DFT results

formula & symmetry & system & method & remark & result & expt. \\
\hline
trigonal Ca2PdPtO6 & P312 & - & PBEsol & - & E_f -1.59 eV/atom & - \\
Cu2C3S3 & P-1 & Ru substituting for Cu (site 2 of 3), 25% Ru & r2SCAN & - & a 3.619 Å; unit cell dimension b 8.546 Å; lattice parameter c 8.546 Å; average distance from the impurity site to the 4 nearest atoms 2.286 Å; volume change per atom -2.207 % & - \\
(100)-oriented orthorhombic InAl2NP2 surface & Imm2 & thickness t = 3.8 Å & vdW-DF2 & doubtful: it includes the strain energy of another functional's geometry & surface energy 0.72 J m-2 & - \\
(110)-oriented monoclinic CdSbSe2I surface & C2/m & thickness t = 7.9 Å & MGGAC & - & electron affinity 4.23 eV & - \\
orthorhombic Zr6N2O & Pnnm & neutral B interstitial, 36-atom host supercell, chemical potentials taken from the elemental phases & BEEF-vdW & doubtful: it includes the strain energy of another functional's geometry & E_f -0.58 eV & - \\
stannite Cu2ZnSiTe4 & I-42m & V substituting for Si, 1 in 4 & PET-OMat-S (machine-learned potential) & - & energy of substitution 0.10 eV & - \\
YScN2 & I41/amd & (001) surface, 11.6 Å film & rev-vdW-DF2 & doubtful: it includes the strain energy of another functional's geometry & surface energy 1.29 J m-2 & - \\
CdSn3Te4 & P4/mmm & (110) surface, 6.2 Å film & HISS & doubtful & calculated direct gap Eg,dir 0.836 eV & CdSn3Te4 (rock salt, Fm-3m): optical gap = 0.8 eV (film, direct, optical transmittance) \\
(11-20)-oriented rhombohedral BaNiGe2 surface & R-3m & thickness t = 8.1 Å & r2SCAN+rVV10 & - & surface energy 0.89 J m-2 & - \\
triclinic Pb8S4Se3Te & P-1 & - & HSE06 & - & calculated widest band gap in the vicinity of the Fermi level 0.899 eV; calculated electronic gap between occupied and empty levels 0.899 eV & - \\
hexagonal SrTa4O11 & P6322 & Hf-for-Ta substitution (site 2 of 2), sublattice concentration 1/8 & PBEsol & - & energy of substitution 1.05 eV & - \\
Cu4SnSiTe6 & Cm & - & r2SCAN & - & E_f -0.14 eV/atom & - \\
monoclinic Ga3AlP2Sb2 & C2 & Te-for-P substitution, sublattice concentration 1/8 & r2SCAN & - & a 12.96 Å; unit cell dimension b 5.873 Å; lattice parameter c 5.874 Å; average distance from the impurity site to the 4 nearest atoms 2.702 Å; volume change per atom 3.017 % & - \\
tetragonal Sr2Ni4SnAs3 & P-4m2 & - & r2SCAN+rVV10 & - & density of states N(E) averaged over approximately EF ± 0.4 eV 0.600 states/eV per atom & - \\
tetragonal RuSn2 & I4/mcm & Be-for-Sn substitution, sublattice concentration 1/16 & HSE06 & doubtful: it includes the strain energy of another functional's geometry & energy of substitution 1.31 eV & - \\
tetragonal ZrAgAl & I4mm & - & PBEsol & - & elastic tensor component C13 93.02 GPa; elastic tensor component C33 163.4 GPa; elastic tensor component C44 81.75 GPa; polycrystalline Poisson's ratio ν (Hill average) 0.294; longitudinal wave speed cL in a polycrystal 5.186 km s⁻¹; polycrystalline shear wave velocity 2.801 km s⁻¹ & - \\